r2SCAN predicts that HfTa2Mn3 in P4/mmm has a Fermi-level density of states g(E_F) in the presence of SOC of 0.55 per eV per atom and a cohesive energy with SOC of 5.21 eV atom⁻¹. r2SCAN predicts that CuGeIrS4 in Imma, orthorhombic has an effective hole mass parallel to b of 0.31 m_e, a hole effective mass along c of 1.2 m_e and a hole effective mass along a of 2.9 m_e. r2SCAN gives MnLiIO6 in P312, trigonal a Mn-site μ_spin magnitude (incl. SOC) of 2.47 Bohr magnetons. r²SCAN+rVV10 shifted to the HSE06 gap gives C12H9N3O2S in P-1, triclinic a direct absorption edge (α = 1 μm⁻¹) of 3.47 eV, a calculated energy difference ΔE (absorption onset minus band gap) of 0.29 eV, a direct absorption edge (α = 10 μm⁻¹) of 3.61 eV, a direct contribution to the absorption coefficient at 589 nm of 0.00 per μm and a maximum theoretical PV efficiency for a 0.5-micrometer-thick absorber (direct absorption only) of 1.5 %. r2SCAN predicts that intermetallic TiV14Mo in Cmmm, orthorhombic has a Ti 3d contribution to N(E_F) in states per eV per Ti atom of 1.18, a V 3d contribution to N(E_F) in states per eV per V atom of 1.16 and a Mo 4d contribution to N(E_F) in states per eV per Mo atom of 0.53. r2SCAN predicts that intermetallic Mg6RhAg in I4/mmm, tetragonal has a real part of the relative permittivity at 633 nm of -11 and an absorptive part ε_2 of the complex permittivity for 633 nm light of 18. r2SCAN gives intermetallic Ni3AuAl2 in P4/mmm, tetragonal a mean net atomic charge of Ni from Bader analysis of -1.15 e, a mean net atomic charge of Au from Bader analysis of -0.40 e and a mean net atomic charge of Al from Bader analysis of 1.92 e. r2SCAN predicts that intermetallic YRuCu in Imma, orthorhombic has an imaginary part of the interband dielectric function at 0.5 eV of 56, an imaginary part of the interband dielectric function at 0.75 eV of 54, an imaginary part of the interband dielectric function at 1 eV of 40, an imaginary part of the interband dielectric function at 1.25 eV of 29, an imaginary part of the interband dielectric function at 1.5 eV of 31 and an imaginary part of the interband dielectric function at 2 eV of 26. r²SCAN+U gives the silver manganese chloride Ag2Mn3Cl8 in R-3m, rhombohedral an electron occupation of the 4d subshell per silver atom of 9.9, a normalized first moment of the occupied Ag 4d projected density of states about the VBM of -1.52 eV, an electron occupation of the 3d subshell per manganese atom of 5.2, a normalized first moment of the occupied Mn 3d projected density of states about the VBM of -3.08 eV, an electron occupation of the 3p subshell per chlorine atom of 5.6 and a normalized first moment of the occupied Cl 3p projected density of states about the VBM of -2.80 eV. r2SCAN gives intermetallic BaMg4Ag4 in I4/m, tetragonal an imaginary part of the interband dielectric function at 0.5 eV of 90, an imaginary part of the interband dielectric function at 0.75 eV of 39, an imaginary part of the interband dielectric function at 1 eV of 33, an imaginary part of the interband dielectric function at 1.25 eV of 22, an imaginary part of the interband dielectric function at 1.5 eV of 13 and an imaginary part of the interband dielectric function at 2 eV of 8.4. HSE06 gives IrCuTeO6 in P-31c, trigonal a calculated minimum direct band gap of 0.44 eV. r2SCAN predicts that intermetallic CrRhPt4 in Fddd, orthorhombic has a resistivity–mean free path product along the worst axis of 12.7 ×10⁻¹⁶ Ω m².